compound & case & theory & bond length Ru-H [Å] & shortest bond length Ru-Ru [Å] & longest bond length Ru-Ru [Å] \\
\hline
pristine Ru(0001) & surface Ru atom (bonded to H and 9 Ru; level with the adsorbate-free surface's top heavy atom) beside intact adsorbed 2,2,6,6-tetramethyl-3,5-heptanedione (enol), θ = 0.63 nm⁻² & r2SCAN+rVV10 & 2.02 & 2.56 & 2.74 \\